SCAN+rVV10 gives AgCuCo2O4 [P-6m2] a CBM effective mass of 0.74 mₑ.

r2SCAN gives Ag2CdSnBr6 [R3] (remark: doubtful) a CBM effective mass of 0.95 mₑ.

r2SCAN gives Na2BaS2 [I4/mmm] (remark: doubtful) a CBM effective mass of 0.61 mₑ.

r2SCAN gives ScYAl2N4 [P2/m] a CBM effective mass of 0.37 mₑ.

r2SCAN gives ordered ZnS0.4Te0.6 [R3m] a CBM effective mass of 0.16 mₑ.

MVS predicts that BaSnSeO6 [P312] has a CBM effective mass of 0.55 mₑ.

r²SCAN+SOC gives Na2HgSiSe4 [I-42m] a CBM effective mass of 0.28 mₑ.

rSCAN predicts that MgZn2S3 [P3m1] has a CBM effective mass of 0.21 mₑ.

rVV10 predicts that Hf2SnS6 [C2/m] has a CBM effective mass of 0.63 mₑ.

PBEsol+D3 predicts that Ba3Se2Te [P-3m1] has a CBM effective mass of 0.36 mₑ.

r2SCAN predicts that NaN3 [I4/mcm] has a CBM effective mass of 0.98 mₑ.

r2SCAN predicts that BiSbTi4O11 [Cm] has a CBM effective mass of 1.45 mₑ.

PBEsol gives Na2CaSbH [P4/mmm] a CBM effective mass of 0.36 mₑ.

r2SCAN predicts that YInSe2 [R3m] has a CBM effective mass of 0.49 mₑ.

MS0 predicts that NbRhGe [F-43m] has a CBM effective mass of 0.22 mₑ.

mTASK predicts that ScIn3GaN5 [R3m] has a CBM effective mass of 0.16 mₑ.

r2SCAN predicts that Sr3Ag2Cd2P4 [P-3m1] has a CBM effective mass of 0.19 mₑ.

LDA predicts that Al2SeSCl2 [P-1] (remark: doubtful) has a CBM effective mass of 0.43 mₑ.

r²SCAN+rVV10 gives W2SnS5Te [Cm] a CBM effective mass of 1.27 mₑ.

PBEsol predicts that Mg2ThS4 [Cmmm] (remark: doubtful) has a CBM effective mass of 0.29 mₑ.

r2SCAN gives Ca2SnSiAs4 [I-4] a CBM effective mass of 0.56 mₑ.

r2SCAN gives Na5PS [P4/mmm] a CBM effective mass of 0.20 mₑ.

PBEsol gives Rb4Pd2SeS3 [Cm] (remark: doubtful) a CBM effective mass of 0.71 mₑ.

r2SCAN predicts that CsAgO2 [C2/c] (remark: doubtful) has a CBM effective mass of 2.32 mₑ.